Simulation summary

Compound  Space group  System  Theory  Result
WSiC2  P63mc  +1.5% biaxial strain in the (0001) plane  DFT (PBE)  average DOS within approximately ±0.2 eV of the Fermi level 0.476 states/eV per atom; energy relative to the unstrained structure 7.135 meV atom⁻¹; average in-plane normal stress (+ tensile, − compressive) 6.400 GPa
trigonal MoReSTe$_3$  P3m1, no. 156  -  PBE+D3(BJ)  average DOS within approximately ±0.2 eV of the Fermi level 0.526 states/eV per atom
MnNi2  I4/mmm  on the lattice of VNi2  DFT (PBE)  average DOS within approximately ±0.2 eV of the Fermi level 1.471 states/eV per atom; Fermi velocity averaged over the Fermi surface 2.181 10⁵ m/s; spin polarisation in the vicinity of the Fermi level 44.16 %; max. atomic spin moment m$_s$ 2.845 μB
Ru  Fm-3m  -  DFT (r2SCAN)  average DOS within approximately ±0.2 eV of the Fermi level 1.038 states/eV per atom; Fermi velocity averaged over the Fermi surface 7.076 10⁵ m/s
monoclinic PbSi$_5$Sn$_2$  Pm, no. 6  (001) biaxial strain, ε = +3.6%  DFT (PBE)  average DOS within approximately ±0.2 eV of the Fermi level 0.055 states/eV per atom; energy relative to the unstrained structure 25.48 meV atom⁻¹; average in-plane normal stress (+ tensile, − compressive) 4.038 GPa
hcp silver  -  -  DFT (r2SCAN)  average DOS within approximately ±0.2 eV of the Fermi level 0.273 states/eV per atom; Fermi velocity averaged over the Fermi surface 14.18 10⁵ m/s
tetragonal Fe$_2$O$_6$PbSn  P4/mmm, no. 123  -  DFT (LDA)  average DOS within approximately ±0.2 eV of the Fermi level 0.388 states/eV per atom; spin polarisation in the vicinity of the Fermi level 3.60 %; max. atomic spin moment m$_s$ 2.848 μB
monoclinic NbPdSe$_6$Ta  Cm, no. 8  (001) biaxial strain, ε = +0.75%  DFT (LDA)  average DOS within approximately ±0.2 eV of the Fermi level 0.168 states/eV per atom